DFT results

formula, symmetry, case, functional, result, measured
rock-salt CaS, "Fm-3m, No. 225", -, r2SCANh+D4+SOC, calculated band gap 3.4 eV, band gap 4.4 eV
SnSi5C2Ge4, "Cm, No. 8", +1.6% uniaxial strain along [100], DFT (LDA), density of states within about 0.4 eV of the Fermi energy 0.066 states/eV per atom; total energy per atom referenced to zero strain 2.084 meV per atom; uniaxial stress (tension positive) 2.359 GPa, -